DFT results

* CrNbS₅ (P2₁/m): r2SCAN+rVV10 3d orbital population per Cr atom (occupied states) 4.7, barycentre of the filled part of the Cr 3d band referenced to the Fermi energy -2.28 eV, 4d orbital population per Nb atom (occupied states) 3.9, 3p orbital population per S atom (occupied states) 4.4, barycentre of the filled part of the S 3p band referenced to the Fermi energy -3.64 eV
* ScSe₃Sm (Cmcm): r2SCAN effective mass of electrons 0.59 m_e
* Ba5MgIn2 (I4/mcm): r2SCAN shortest In–In bond length 3.14 Å, minimum barium–indium bond distance d_min 3.63 Å, minimum barium–magnesium bond distance d_min 4.02 Å
* CuScZr₂ (P4mm): r2SCAN mean Bader basin volume V_Bader of Sc 13.6 Å3, mean Bader basin volume V_Bader of Zr 22.7 Å3, mean Bader basin volume V_Bader of Cu 21.9 Å3
* As₄Ni₄Zr₃ (I4̄2m): r2SCAN r2SCAN band gap without spin-orbit coupling 0.68 eV
* Sr2CaAg6 (P6/mmm): r2SCAN formation energy per atom -0.3 eV/atom
* CuSe2 (Pnnm): r2SCAN bulk modulus 73 GPa
* C₁₂H₁₁N₃O₂ (P1̄): r2SCAN+rVV10 effective mass of electrons 6.90 m_e
* H₆N₄O₄Pt (C2/m): r2SCAN+rVV10 shifted to the HSE06 gap refractive index at 589 nm in a direction 37° from the a axis 1.61, n (λ = 589 nm, E at 44° to c) 1.99, n (E ∥ b, λ = 589 nm) 1.99 [experimental value: H6N4O4Pt (phase not stated): refractive index = 1.742 (single crystal, middle principal value, isomer with NH3 trans to NO2)]
* Cs2MgS2 (Ibam): r2SCAN+rVV10 ΔE_hull 0.0 meV/atom, crystal binding energy relative to isolated atoms 3.45 eV/atom, density ρ 3.58 g/cc
* Ge₂Hf₅Sb₂ (Cmce): r2SCAN ħω_p 2.17 eV, vF,rms 3.24 ×10⁵ m/s, figure of merit ρ0λ 36.2 ×10⁻¹⁶ Ω m², ħω_p,min 1.83 eV, maximum plasma frequency 2.37 eV, product of resistivity and electron mean free path along the most favourable axis 29.8 ×10⁻¹⁶ Ω m²
* RbRh₃S₅ (C2/m): r2SCAN shifted to the HSE06 gap long-wavelength limit of the optical refractive index n∞ 3.47, electronic dielectric constant 12.1, real part of the complex refractive index at 589 nm 4.44, long-wavelength Δn 0.313, birefringence value (Δn) at λ = 589 nm 0.922, direct absorption edge (α = 1 μm⁻¹) 1.56 eV
* IrSn₆Y₂ (Cmmm): r2SCAN average interband dielectric loss factor ε″ over the 800–2500 nm band 34
* DyRhGe (Pnma): r2SCAN density of states at the Fermi energy 0.40 per eV per atom
* Au₉Ca₂Sn (R3̄m): r2SCAN shortest Au–Au bond length 2.76 Å, minimum calcium–gold bond distance d_min 3.13 Å, minimum gold–tin bond distance d_min 3.24 Å
* CuK₂Sb (Cmcm): r2SCAN+rVV10 DOS effective mass md* of the conduction band 0.51 m_e, 300 K effective density of conduction-band states NC 9.2e+18 cm⁻³, energy distance from the lowest conduction band to the next 0.36 eV, mh* 1.9 m_e, mdh* 1.7 m_e, effective density of states in the valence band at 300 K 5.7e+19 cm⁻³
* BiSbTe₂ (P3m1): r2SCAN+rVV10 volume per atom 34 Å³ per atom
* FeSi-type AuBe: r2SCAN minimum gold–beryllium bond distance d_min 2.50 Å
* AuPd₂Sc₂ (C2/c): r2SCAN 3d orbital population per Sc atom (occupied states) 1.8, barycentre of the filled part of the Sc 3d band referenced to the Fermi energy -2.48 eV, 4d orbital population per Pd atom (occupied states) 9.3, barycentre of the filled part of the Pd 4d band referenced to the Fermi energy -3.37 eV, 5d orbital population per Au atom (occupied states) 9.6, barycentre of the filled part of the Au 5d band referenced to the Fermi energy -5.38 eV
* Ba₂MnO₆Re (Fm3̄m): r2SCAN+U imaginary dielectric function ε2 (interband only) at 0.5 eV 1.6, imaginary dielectric function ε2 (interband only) at 0.75 eV 0.26, imaginary dielectric function ε2 (interband only) at 1 eV 0.04, imaginary dielectric function ε2 (interband only) at 1.25 eV 0.00, imaginary dielectric function ε2 (interband only) at 1.5 eV 0.00, imaginary dielectric function ε2 (interband only) at 2 eV 0.44
* CsRb3Br4 (Cmmm): r2SCAN+rVV10 DOS effective mass md* of the conduction band 0.38 m_e, 300 K effective density of conduction-band states NC 5.9e+18 cm⁻³, energy distance from the lowest conduction band to the next 0.82 eV, mh* 3.2 m_e, mdh* 7.0 m_e, effective density of states in the valence band at 300 K 4.7e+20 cm⁻³
* BaSrSnGe (Amm2): r2SCAN minimum tin–germanium bond distance d_min 2.81 Å, minimum strontium–tin bond distance d_min 3.46 Å, minimum barium–germanium bond distance d_min 3.47 Å
* Bi₂O₄Pd (Pbca): r2SCAN average Bi Bader charge 1.86 e, average Pd Bader charge 0.84 e, average O Bader charge -1.14 e
* Ba₄O₁₀U₃ (C2): r2SCAN+U fully spin-polarised energy range at the top of the valence band 3.07 eV, onset of opposite-spin states above the bottom of the conduction band 0.16 eV